{"formula": "RbCu3Se2", "sg": "P-3m1", "xc": "DD-r2SCANH", "computed smallest direct gap [eV]": 2.944}
{"formula": "corundum-type gallium oxide", "case": "uniaxial strain ∥ [1-100]: +3%", "expt.": "unstrained Ga2O3 (α (corundum), R-3c): smallest direct gap = 5.3 eV", "xc": "HSE06 hybrid DFT", "computed smallest direct gap [eV]": 4.639}
{"formula": "Ag1 O2 Sr1", "sg": "Cmmm", "xc": "HSE12", "remark": "doubtful", "computed smallest direct gap [eV]": 0.787}
{"formula": "O1 Rb2 Se2 Zn2", "sg": "C2/m", "case": "uniaxial [100] strain of +2%, laterally clamped", "xc": "r2SCAN meta-GGA", "computed smallest direct gap [eV]": 2.364}
{"formula": "BiAlPAs", "sg": "Cc", "xc": "HSE06 hybrid DFT", "remark": "doubtful", "computed smallest direct gap [eV]": 1.121}
{"formula": "Sr3Ga2O6", "sg": "I4/mmm", "xc": "SCAN+rVV10", "computed smallest direct gap [eV]": 2.445}
{"formula": "K2CaZrS4", "sg": "P2/m", "xc": "evGW0@r2SCAN", "computed smallest direct gap [eV]": 2.968}
{"formula": "Ge1 Si5", "sg": "Imm2", "case": "at 2 gigapascals", "xc": "HSE06 hybrid DFT", "computed smallest direct gap [eV]": 1.642}
{"formula": "SnCdSeTe", "sg": "Pmn21", "case": "on the lattice of SnGeSeTe", "xc": "rVV10", "computed smallest direct gap [eV]": 0.720}
{"formula": "Ag2 Hg1 S2 Se2 Sn1", "sg": "Fmm2", "case": "+2.4% biaxial strain parallel to (001)", "xc": "HSE06 hybrid DFT", "computed smallest direct gap [eV]": 0.613, "energy relative to the unstrained cell [meV/atom]": 4.363, "mean in-plane stress, positive in tension [GPa]": 1.098}
{"formula": "ordered CuGa0.5Al0.5Se2", "sg": "I-42m", "xc": "B1WC", "computed smallest direct gap [eV]": 1.365}
{"formula": "Li2GaAlSe4", "sg": "I-42m", "xc": "r2SCAN meta-GGA", "computed smallest direct gap [eV]": 2.239}